First-principles data

Task: estimate the r2SCAN meta-GGA result for a neutral Ir vacancy defect in RuIr3O8 [R-3, rhombohedral] (24-atom supercell, elemental reference states).
Answer: defect formation energy 3.66 eV

Q: What does HSE06 hybrid DFT give for W substituting for Ba in trigonal barium disilicide (1 in every 9 substituted)?
A: The substitution energy is 4.70 eV.

Q: What does SOGGA give for chromium [Im-3m, cubic]?
A: The density of states within about 0.4 eV of the Fermi level is 0.778 states/eV per atom.

Q: What does HSE06 hybrid DFT give for Ga substituting for Zn in Mg6ZnAl [C2/m] (1 in 4)?
A: The density of states within about 0.4 eV of the Fermi level is 0.316 states/eV per atom.

Q: What does DFT (PBEsol) give for La2Ni3Ge(11-20) surface [P-6m2, hexagonal] (thickness t = 6.1 Å)?
A: The density of states within about 0.2 eV of the Fermi level is 1.155 states/eV per atom.

Q: What does HSE06 hybrid DFT give for the (001) surface of MgCd4O5 [I4/m] (6.9 Å film)?
A: The calculated smallest direct gap is 1.958 eV.

Q: What does HSE06 hybrid DFT give for the (010) surface of Mg2ScSn3 [Cmmm] (14.3 Å film)?
A: The density of states within about 0.2 eV of the Fermi level is 0.368 states/eV per atom.

Q: What does DFT-LDA give for a neutral Hf vacancy defect (site 2 of 2) in Hf2SnS4Se2 [Cm, monoclinic] (27-atom supercell, elemental reference states) (remark: doubtful: it includes the strain energy of another functional's geometry)?
A: The defect formation energy is 6.55 eV.

Task: estimate the DFT (PBEsol) result for AgCu5(0 1 0) surface [Cmmm, orthorhombic] (thickness t = 10.9 Å) (remark: doubtful).
Answer: density of states within about 0.2 eV of the Fermi level 0.275 states/eV per atom

Task: estimate the DFT (PBEsol) result for Ag substituting for Ti in Ti4O5 [I4/m, tetragonal] (1 in every 16 substituted).
Answer: substitution energy 4.96 eV

Task: estimate the vdW-DF-cx result for FeCo2Pt [P4/mmm, tetragonal].
Answer: density of states within about 0.4 eV of the Fermi level 1.101 states/eV per atom, spin polarisation near the Fermi level -34.07 % and largest spin moment on one atom 2.756 μB

Q: What does vdW-DF-C09 give for Zr4Sb2AsP(11-20) surface [P-3m1, trigonal] (thickness t = 7.7 Å)?
A: The work function is 3.86 eV.

Task: estimate the r²SCANh result for Sc2GeO5 [C2/c, monoclinic].
Answer: calculated band gap 5.88 eV

Q: What does HSE06 hybrid DFT give for the (110) surface of MoRh [P4/mmm] (9.6 Å film) (remark: doubtful: it includes the strain energy of another functional's geometry)?
A: The surface energy is 3.19 J/m2.

Q: What does DFT (PBEsol) give for Hf substituting for Ti (8-fold site) in Ti5Sb3 [P63/mcm, hexagonal] (1 in every 20 substituted)?
A: The density of states within about 0.4 eV of the Fermi level is 0.995 states/eV per atom, the spin polarisation near the Fermi level is 5.53 %, the net spin moment of the cell is 3.877 μB and the largest spin moment on one atom is 0.256 μB.

Task: estimate the PET-OMat-S (machine-learned potential) result for Y6AuAg5 [P2/m, monoclinic].
Answer: energy of formation -0.44 eV/atom